First-principles data

| compound | symmetry | functional | energy of mixing ΔE_mix (reference states: Y4Ti3SnO14 and Y4Hf3SnO14, both in space group R-3m) [meV/atom] |
|---|---|---|---|
| Y4HfTi2SnO14 | C2/m | GGA-PBE | 0.804 |